Ir3MgY2Ge4 (space group P-4m2) by r2SCAN meta-GGA => N(EF) including spin-orbit coupling 0.44 per eV per atom
CuPtFe2 (space group Cmmm) by r2SCAN meta-GGA => N(EF) including spin-orbit coupling 0.51 per eV per atom, E_coh (SOC) 4.69 eV per atom
Cu3Pt2Pd4 (space group C2/m) by r2SCAN meta-GGA => N(EF) including spin-orbit coupling 1.02 per eV per atom
FeMgPb2O6 (space group R3) by r2SCAN+U => N(EF) including spin-orbit coupling 0.04 per eV per atom